Within r2SCAN meta-GGA, Ca substituting for Si (Ca_Si) in ZrSiO4 (I4_1/amd) (remark: this charge state isn't settled) is found to have a nearest-neighbour distance dNN of Ca (neighbour: O), charge +1 of 2.07 Å, a distance of the Ca atom from the lattice site, charge +1 of 1.36 Å, a nearest-neighbour distance dNN of Ca (neighbour: O), charge -1 of 2.03 Å, a distance of the Ca atom from the lattice site, charge -1 of 0.70 Å, a nearest-neighbour distance dNN of Ca (neighbour: O), charge -2 of 2.04 Å and a distance of the Ca atom from the lattice site, charge -2 of 0.73 Å.